Simulation summary

Crystal, Space group, Case, Functional, Result
Hf3Al2, P42/mnm, "(100) surface, 15.0 Å film", r²SCAN+SOC, calculated bandgap 0.00 eV
Co2AgAl(11-20) surface, "P3m1, #156", 5.4 Å film, r²SCAN+rVV10, density of states N(E) averaged over approximately E_F ± 0.2 eV 0.610 states/eV per atom; spin polarization near E_F -45.74 %; largest local spin magnetic moment μ_spin 2.159 μB
Fr2TaOCl5(100) surface, "I4mm, #107", 7.1 Å film, r²SCAN+D3(BJ)-ATM, electron affinity χ 3.62 eV
V5Al(100) surface, "Cmmm, #65", 6.4 Å film, r²SCAN+D3(BJ)-ATM, surface energy 2.91 J/m^2